Formula  Space group  System  Theory  Result
Zn5Ga16Sn3SbAs23  P1, No. 1  -  DFT-r2SCAN  ΔHf -0.3 eV per atom
Ti4Pd20AgAu11In4 (001) surface  P2/m, No. 10  slab: large  DFT-r2SCAN  Ead of O using r²SCAN 2.63 eV; OOH adsorption energy using the regularized-restored SCAN (r²SCAN) functional 4.43 eV; r²SCAN adsorption energy difference ΔE_O − ΔE_OOH -1.80 eV